tetragonal AlAsO4 (aluminum arsenate) (space group I41md), compare: structure / RPBE against the same structure relaxed again / RPBE energy relative to the lower-energy structure reported for its trial: 153 meV per atom
rhombohedral SiO2 (silica) (space group R-3c), compare: structure / RPBE against the same structure relaxed again / RPBE energy relative to the lower-energy structure reported for its trial: 78 meV per atom